Computed values

When the 99Ru Mössbauer parameters of BaLaMg₂Ru (P4/mmm) is calculated with r2SCAN, the Ru Mössbauer shift δ (w.r.t. Ru metal) is -0.34 mm/s, the Ru quadrupole coupling constant is 1.34 mm/s, the Vzz at the Ru nucleus is 17.3 ×10²¹ V/m² and the ηQ(Ru) is 0.00.

When KCu₂VS₄ (Ama2) is calculated with r2SCAN, the rate of change of the band gap with pressure is -9.8 meV/GPa, the theoretical derivative of the band gap with respect to ln V is 0.24 eV, the theoretical hydrostatic deformation potential of the lowest direct gap (dE/d ln V) is 0.06 eV and the K is 24.7 GPa.

We ran r2SCAN on Na2TmWO4(PO4) (Ibca) and found that its Vzz at the Na nucleus is -1.63 ×10²¹ V/m², its ηQ(Na) is 0.44, its magnitude of e²qQ/h at the Na site is 4.09 MHz, its highest zero-field quadrupole resonance frequency of the Na nuclei is 2.11 MHz, its Vzz at the W nucleus is -10.1 ×10²¹ V/m² and its ηQ(W) is 0.97.

When Ce₄S₃Cl (Cmmm) is calculated with r2SCAN, the total magnetic moment per atom is 0.58 Bohr magnetons per atom.

When Sr2PdPt3In4 (P-4m2) is calculated with r2SCAN, the density of states at the Fermi level with spin-orbit coupling is 0.47 per eV per atom.

When BaMg(SO₄)₂ (R-3) is calculated with r2SCAN, the electron density-of-states effective mass is 0.50 m_e, the conduction-band effective DOS at 300 K is 8.9e+18 per cm³, the spacing of the two lowest CBs is 0.90 eV, the mh* is 5.0 m_e, the mh* (DOS) is 7.8 m_e and the effective density of states in the valence band at 300 K is 5.5e+20 per cm³.

When ScNbPt6 (P4/mmm) is calculated with r2SCAN, the L* is 82, the CIELAB a* (+ red, − green) is -1, the CIE 1976 b* coordinate is 0.00 and the chroma C* is 1.

When Nb₂Ga (P4₂/mnm) is calculated with r2SCAN, the interband imaginary permittivity ε″ at 3 eV is 19 and the interband imaginary permittivity ε″ at 5 eV is 12.

We ran r2SCAN+rVV10 on PbTiO₃ (P2₁/m) and found that its electron effective mass m* is 1.80 m_e.

When La₃Ga₂Al₉ (Immm) is calculated with r2SCAN, the volume-normalised absorption cross-section of a small spherical particle in water over 400–700 nm is 11 μm²/μm³ and the volume-normalised absorption cross-section of a small spherical particle in water over 700–1350 nm is 3.7 μm²/μm³.

When Cu₃Au₄Ga (Cmmm) is calculated with r2SCAN, the Ga 4p PDOS per atom integrated over occupied states is 2.4 and the occupied Ga 4p band center relative to the Fermi level is -3.89 eV.

We ran r2SCAN on Ca₂Ni₃CuP₄ (P-4m2) and found that its incompressibility is 120 GPa.

When InRuF6 (C2/m) is calculated with r2SCAN+rVV10, the F 2p PDOS per atom integrated over occupied states is 5.5 and the DOS-weighted average of E − E_VBM over occupied F 2p states is -5.37 eV.

When La3YTe6 (P21/c) is calculated with r2SCAN+rVV10, the electron density-of-states effective mass is 1.8 m_e, the conduction-band effective DOS at 300 K is 5.8e+19 per cm³, the spacing of the two lowest CBs is 0.00 eV, the mh* is 0.50 m_e, the mh* (DOS) is 0.62 m_e and the effective density of states in the valence band at 300 K is 1.2e+19 per cm³.

When MoRuP2 (P63/mmc) is calculated with r2SCAN, the shear modulus is 101 GPa, the Young modulus is 264 GPa, the Poisson coefficient is 0.31, the mass per unit volume is 7.54 g/cm3, the K is 226 GPa and the A^U is 1.1.

We ran r2SCAN on Ca₃ZnAl₄ (Pmmn) and found that its Vzz at the Zn nucleus is 4.46 ×10²¹ V/m², its ηQ(Zn) is 0.86, its magnitude of e²qQ/h at the Zn site is 13.2 MHz and its highest zero-field quadrupole resonance frequency of the Zn nuclei is 3.56 MHz.

We ran r2SCAN on Ag3In2Ga (Cmcm) and found that its average volume of silver atoms by Bader partitioning is 20.4 Å3, its average volume of indium atoms by Bader partitioning is 21.5 Å3 and its average volume of gallium atoms by Bader partitioning is 18.3 Å3.

When Mn(SO₄)₂·2H₂O (P-1) is calculated with r2SCAN+U+rVV10, the depth of the opposite-spin VBM below the overall VBM is 0.07 eV and the E_CBM(opposite spin) − E_CBM is 0.83 eV.

We ran r2SCAN+rVV10 on Ba₄SI₄ (C2/m) and found that its ⟨q_Bader⟩(Ba) is 1.27 e, its ⟨q_Bader⟩(S) is -1.65 e and its ⟨q_Bader⟩(I) is -0.86 e.

When Sr₃Zn₄Sn₂ (C2/m) is calculated with r2SCAN, the cell volume per atom is 26.9 Å^3/atom.

When Ba3GeN (C2/m) is calculated with HSE06, the theoretical VBM–CBM gap is 0.40 eV.

We ran r2SCAN+U on Tl₂MgV₃F₁₂ (C2/m) and found that its heat of formation is -3.02 eV/atom.

When Ca₂CrF₆ (P4₂/mnm) is calculated with r2SCAN+U, the mass per unit volume is 3.10 g/cm3.

We ran r2SCAN+rVV10 on Hg₃USe₂F₆ (C2/m) and found that its total magnetic moment per atom is 0.00 Bohr magnetons per atom.